First-principles data

| compound | system | functional | remark | result |
|---|---|---|---|---|
| the gas-phase oxidative addition Ir(Me-amd)(CO) + HI → IrH(Me-amd)I(CO) | Me-amd: N,N'-dimethylacetamidinate | ωB97M-V//ωB97X-D3(BJ) | this method missed its lab check on transition metals' reaction enthalpies | ΔH of reaction at 298 K -247.7 kJ mol⁻¹; ΔrG(100 °C, 1 bar) -189.0 kJ mol⁻¹; ΔrG(200 °C, 1 bar) -172.9 kJ mol⁻¹; ΔrG(300 °C, 1 bar) -156.9 kJ mol⁻¹; ΔrG(400 °C, 1 bar) -141.0 kJ mol⁻¹ |
| homogeneous gas-phase protolytic reaction between RuH(O)F3 and H2 producing RuH2(O)F2 and HF | - | CCSD(T)//ωB97X-D3(BJ) | the same calculation in ωB97M-V missed its lab check on transition metals' reaction enthalpies; a species has a lower, rearranged form | ΔH of reaction at 298 K -55.1 kJ mol⁻¹ |
| homogeneous gas-phase protolytic reaction between Ti(CH3)Cl3 and H2O2 producing Ti(OOH)Cl3 and CH4 | - | PW6B95-D3(BJ)//ωB97X-D3(BJ) | the same calculation in ωB97M-V missed its lab check on transition metals' reaction enthalpies | ΔH of reaction at 298 K -166.5 kJ mol⁻¹ |
| the gas-phase protolysis WOF4 + (CH3)2NNH2 → WO(CH3N(CH3)NH)F3 + HF | - | CCSD(T)//ωB97X-D3(BJ) | the same calculation in ωB97M-V missed its lab check on transition metals' reaction enthalpies | ΔH of reaction at 298 K -14.2 kJ mol⁻¹ |
| addition MoO2Br2(g) + HBr(g) → MoO(OH)Br3(g) | - | ωB97M-V//ωB97X-D3(BJ) | not checked against measurements | ΔH of reaction at 298 K 8.8 kJ mol⁻¹; ΔrG(100 °C, 1 bar) 59.3 kJ mol⁻¹; ΔrG(200 °C, 1 bar) 73.1 kJ mol⁻¹; ΔrG(300 °C, 1 bar) 86.8 kJ mol⁻¹; ΔrG(400 °C, 1 bar) 100.4 kJ mol⁻¹ |